Relaxed structures from a DFT study of interstitial H in Cu2O (Pn-3m)

They can include metastable forms, forms that only their symmetry keeps from distorting, and reference structures, such as a clean host or a free molecule. Many lattices were held, and may come from another functional. Learned potentials proposed many of the starting structures, and made any amorphous part.

A supercell with the defect (48 Cu, 1 H and 24 O atoms, charge +1), relaxed in r2SCAN:
73
Lattice="8.494 -4.247 -4.247 -8.494 -4.247 -4.247 4.247 4.247 -8.494" pbc="T T T"
O 5.305 -3.206 -15.937
Cu -0.005 -2.127 -14.844
O 3.153 -5.353 -13.799
O -1.078 -1.122 -13.716
Cu 6.351 -2.12 -12.756
Cu 2.143 -2.046 -12.826
Cu 2.087 -6.384 -12.678
Cu 4.211 -4.263 -12.744
Cu 12.724 -0.007 -12.741
Cu -2.004 -2.257 -12.581
O 5.275 -3.176 -11.695
O 1.082 -3.104 -11.744
O 5.269 1.043 -11.621
Cu -0.221 -4.122 -10.758
Cu 2.291 -4.134 -10.711
Cu 0.162 -1.755 -10.718
Cu 6.383 -4.214 -10.64
Cu 8.541 -2.168 -10.633
Cu 4.216 -2.116 -10.616
Cu -2.14 0.014 -10.593
Cu 2.133 0.044 -10.617
Cu 6.348 -0.043 -10.617
Cu 10.62 -0.017 -10.637
Cu 4.217 2.112 -10.577
Cu -4.221 -2.221 -10.504
O -1.286 -5.203 -9.686
O 3.158 -5.287 -9.557
O 7.465 -1.091 -9.615
O -1.045 -0.996 -9.525
O 3.163 -1.048 -9.532
Cu 8.663 0.119 -8.865
Cu 6.388 -2.155 -8.567
Cu 2.109 -6.373 -8.505
Cu 4.238 -4.234 -8.504
Cu 2.085 -2.158 -8.505
Cu -2.124 -2.043 -8.462
Cu 0.041 0.02 -8.452
Cu 2.17 2.105 -8.463
Cu -0.212 -4.353 -8.352
Cu 4.277 -0.105 -8.4
O 1.006 -3.252 -7.465
O 5.308 -3.158 -7.467
O -3.224 -3.132 -7.462
O 1.156 1.021 -7.392
O 5.415 0.87 -7.234
H 5.905 0.268 -6.635
Cu 0.008 -6.346 -6.42
Cu 4.264 -6.332 -6.393
Cu 2.105 -4.267 -6.388
Cu -2.13 -4.192 -6.428
Cu 6.358 -4.215 -6.377
Cu 4.204 -2.191 -6.364
Cu -4.273 -2.098 -6.367
Cu 0.002 -2.134 -6.396
Cu -6.389 -4.291 -6.287
Cu 8.292 -2.289 -6.268
Cu 2.174 -0.062 -6.317
O -1.038 -5.245 -5.386
O 3.185 -5.308 -5.313
O -1.017 -1.018 -5.34
O 3.201 -1.137 -5.242
Cu -0.006 -4.226 -4.256
Cu 4.25 -4.235 -4.263
Cu -2.095 -2.075 -4.284
Cu 6.288 -2.076 -4.307
Cu -4.239 -4.235 -4.234
Cu 2.107 -2.158 -4.178
Cu 0.02 0.01 -4.213
Cu 4.191 -0.011 -4.182
O 5.313 -3.172 -3.193
O -3.158 -3.133 -3.216
O 1.038 1.051 -3.078
O -1.09 -1.051 -1.057

A supercell with the defect (48 Cu, 1 H and 24 O atoms, charge +1), relaxed in HSE06:
73
Lattice="8.494 -4.247 -4.247 -8.494 -4.247 -4.247 4.247 4.247 -8.494" pbc="T T T"
O 3.149 -5.326 -13.787
O 7.442 -1.079 -13.809
O -1.074 -1.108 -13.725
Cu 2.109 -2.078 -12.785
Cu 6.358 -2.125 -12.753
Cu 2.099 -6.38 -12.688
Cu 4.215 -4.243 -12.744
Cu 8.49 -0.011 -12.745
Cu -2.066 -2.218 -12.631
O 5.279 -3.173 -11.693
O 1.005 -3.135 -11.731
O 5.279 1.07 -11.668
O 9.531 1.057 -11.665
Cu 2.219 -4.161 -10.693
Cu -0.327 -4.13 -10.738
Cu 0.12 -1.774 -10.711
Cu 6.337 -0.023 -10.652
Cu 6.374 -4.216 -10.636
Cu 8.521 -2.168 -10.643
Cu 4.212 -2.119 -10.631
Cu 2.131 0.038 -10.637
Cu 10.616 -0.008 -10.629
Cu -2.143 0.052 -10.611
Cu 4.235 2.111 -10.588
Cu 8.474 2.128 -10.604
Cu -4.25 -2.179 -10.53
O -1.177 -5.289 -9.583
O 3.18 -5.27 -9.571
O 3.138 -1.071 -9.562
O 7.427 -1.091 -9.642
O -1.061 -0.967 -9.54
O 3.177 3.172 -9.535
Cu 8.609 0.087 -8.842
Cu 2.117 -6.346 -8.518
Cu 4.261 -4.227 -8.505
Cu 2.085 -2.156 -8.499
Cu -2.106 -2.057 -8.488
Cu 6.394 -2.136 -8.538
Cu 4.238 -0.094 -8.45
Cu 0.032 0.031 -8.457
Cu 2.165 2.093 -8.461
Cu 4.241 4.225 -8.479
Cu -4.24 -4.244 -8.447
Cu -0.114 -4.365 -8.321
O 1.052 -7.421 -7.46
O 1.036 -3.225 -7.421
O 5.339 -3.172 -7.448
O -3.178 -3.131 -7.45
O 1.146 1.018 -7.387
O 5.354 0.912 -7.291
H 5.842 0.318 -6.699
Cu -0.005 -6.362 -6.391
Cu 4.267 -6.349 -6.397
Cu 2.127 -4.261 -6.366
Cu -2.127 -4.209 -6.392
Cu 6.376 -4.248 -6.365
Cu 4.261 -2.167 -6.358
Cu -4.244 -2.086 -6.374
Cu 0.013 -2.117 -6.37
Cu -6.369 -4.289 -6.308
Cu 2.183 -0.051 -6.319
Cu 8.391 -2.302 -6.243
O -1.061 -5.283 -5.343
O 3.245 -1.105 -5.258
O -1.028 -1.012 -5.334
Cu -4.24 -4.22 -4.256
Cu -0.012 -4.23 -4.26
Cu -2.097 -2.077 -4.283
Cu 6.288 -2.109 -4.263
Cu 2.133 -2.135 -4.217
Cu 0.027 0.006 -4.225
O -3.159 -3.142 -3.225
O 1.065 1.036 -3.109

A supercell with the defect (48 Cu, 1 H and 24 O atoms, charge +1), relaxed in PBEsol:
73
Lattice="8.494 -4.247 -4.247 -8.494 -4.247 -4.247 4.247 4.247 -8.494" pbc="T T T"
O 5.295 -3.203 -15.94
O 3.156 -5.335 -13.795
O 7.428 -1.074 -13.81
O -1.068 -1.106 -13.737
Cu 2.119 -2.052 -12.807
Cu 6.351 -2.125 -12.752
Cu 2.1 -6.378 -12.689
Cu 4.214 -4.257 -12.732
Cu -2.026 -2.222 -12.622
O 5.282 -3.179 -11.687
O 1.054 -3.116 -11.731
O 5.282 1.056 -11.64
Cu -0.242 -4.137 -10.729
Cu 2.28 -4.14 -10.707
Cu 0.129 -1.762 -10.724
Cu 6.38 -4.219 -10.631
Cu 8.532 -2.163 -10.637
Cu 4.213 -2.125 -10.619
Cu -2.144 0.025 -10.596
Cu 2.12 0.033 -10.628
Cu 6.351 -0.035 -10.631
Cu 10.605 -0.015 -10.625
Cu 4.221 2.11 -10.588
Cu 8.487 2.115 -10.603
Cu -4.244 -2.19 -10.535
O -1.203 -5.258 -9.613
O 3.16 -5.291 -9.559
O 7.45 -1.093 -9.619
O 3.159 3.184 -9.555
O 3.153 -1.056 -9.55
O -1.059 -0.99 -9.524
Cu 8.626 0.121 -8.848
Cu 6.381 -2.16 -8.571
Cu 2.101 -6.372 -8.508
Cu 4.24 -4.238 -8.507
Cu 2.089 -2.15 -8.504
Cu -2.127 -2.037 -8.452
Cu 0.035 0.021 -8.457
Cu 2.165 2.099 -8.467
Cu 4.227 4.234 -8.497
Cu -4.288 -4.251 -8.427
Cu 4.25 -0.08 -8.438
Cu -0.142 -4.378 -8.311
O 5.311 -3.165 -7.465
O 1.028 -3.225 -7.438
O -3.207 -3.138 -7.449
O 1.145 1.022 -7.394
O 5.377 0.919 -7.291
H 5.898 0.319 -6.694
Cu 0.005 -6.351 -6.406
Cu 4.255 -6.34 -6.399
Cu 2.115 -4.258 -6.374
Cu -2.119 -4.202 -6.412
Cu 6.366 -4.217 -6.375
Cu 4.214 -2.19 -6.364
Cu -4.263 -2.098 -6.365
Cu 0.006 -2.125 -6.376
Cu -6.375 -4.286 -6.312
Cu 2.18 -0.049 -6.324
Cu 8.358 -2.313 -6.234
O -1.041 -5.261 -5.359
O 3.219 -1.118 -5.254
O -1.024 -1.019 -5.328
Cu -0.003 -4.227 -4.251
Cu 4.24 -4.246 -4.267
Cu -2.098 -2.079 -4.278
Cu 6.305 -2.11 -4.284
Cu -4.235 -4.237 -4.241
Cu 2.121 -2.141 -4.194
Cu 0.021 0.011 -4.218
O 5.296 -3.189 -3.191
O -3.166 -3.135 -3.217
O 1.055 1.048 -3.104

A supercell with the defect (48 Cu, 1 H and 24 O atoms, charge +1), relaxed in RPBE:
73
Lattice="8.494 -4.247 -4.247 -8.494 -4.247 -4.247 4.247 4.247 -8.494" pbc="T T T"
O 5.281 -3.34 -15.861
O 3.188 -5.378 -13.842
O 7.42 -1.083 -13.771
O -1.138 -1.191 -13.683
Cu 0.343 -4.105 -13.144
Cu 2.196 -1.964 -12.898
Cu 2.098 -6.356 -12.664
Cu 4.231 -4.289 -12.747
Cu 6.362 -2.16 -12.7
Cu -1.954 -2.369 -12.484
O 1.195 -3.025 -11.759
O 5.262 -3.21 -11.64
O 5.257 0.945 -11.487
Cu -0.254 -3.999 -10.833
Cu 2.283 -4.146 -10.695
Cu 0.274 -1.662 -10.719
Cu 10.702 -0.001 -10.704
Cu 2.161 0.139 -10.665
Cu 8.632 -2.169 -10.64
Cu 4.216 -2.085 -10.592
Cu 4.199 2.134 -10.576
Cu -4.173 -2.29 -10.493
Cu -2.111 -0.08 -10.526
Cu 6.421 -0.097 -10.523
O -1.487 -5.055 -9.829
O 3.04 -5.35 -9.51
O 7.604 -1.11 -9.548
O -0.97 -1.047 -9.459
O 3.149 -0.978 -9.537
Cu 6.424 -2.153 -8.586
Cu 4.153 -4.255 -8.53
Cu 2.081 -2.156 -8.532
Cu 2.194 2.167 -8.533
Cu 2.025 -6.458 -8.443
Cu -0.315 -4.359 -8.422
Cu -2.116 -2.058 -8.422
Cu 4.303 -0.116 -8.364
Cu 0.105 0.035 -8.436
O 5.205 -3.09 -7.567
O 1 -3.33 -7.542
O -3.318 -3.107 -7.487
O 1.261 1.045 -7.42
O 5.47 0.74 -7.133
Cu -2.191 -4.151 -6.462
Cu 6.269 -4.131 -6.471
H 5.94 0.108 -6.509
Cu -4.256 -6.36 -6.359
Cu 0 -6.376 -6.435
Cu 4.244 -6.331 -6.409
Cu 2.081 -4.312 -6.39
Cu 0.058 -2.174 -6.427
Cu 4.099 -2.22 -6.375
Cu -2.062 0.019 -6.368
Cu 8.19 -2.188 -6.278
Cu -4.35 -2.112 -6.335
Cu 2.186 -0.086 -6.299
O -0.996 -5.156 -5.479
O -0.896 -1.004 -5.341
O 3.118 -1.217 -5.178
Cu 6.267 -2.017 -4.373
Cu 8.432 -4.264 -4.266
Cu -4.273 -4.237 -4.282
Cu 4.263 -4.234 -4.25
Cu -2.071 -2.03 -4.338
Cu 0.015 -4.23 -4.241
Cu 0.073 0.062 -4.165
Cu 2.052 -2.235 -4.079
Cu 4.088 -0.041 -4.143
O -3.18 -3.088 -3.297
O 5.35 -3.134 -3.216
O 1.033 1.142 -2.99
Cu 2.053 -0.063 -1.994
O -1.145 -0.952 -1.172
